First-principles data

A vacancy of B in h-BN (space group P63/mmc) (at the measured lattice, charge -1, spin 1, about D3h symmetry, nucleus: B with 3 N at 1.40 to 1.47 Å, 1.4 Å from the atom with the most spin, mean of 6 alike) was studied in DD-PBE0 on HSE06 geometries, where its isotropic component of the boron-11 hyperfine interaction equals -0.35 MHz, its dipolar hyperfine coupling T of ¹¹B (A∥ = a<sub>iso</sub> + 2T) equals 2.80 MHz, its ¹¹B nuclear quadrupole coupling eQV_zz/h equals 3.54 MHz and its net spin within the atom's Voronoi cell equals 0.004 electrons.